At the r2SCAN meta-GGA level, arsenic substituting for oxygen in MgO (magnesium monoxide) (defect charge +1, spin magnetic moment 2 μB) shows a distance from As to Mg (the 6 nearest Mg) of 2.36 Å and a stretching force constant between As and Mg (the 6 nearest Mg) of 8.7 eV/Å².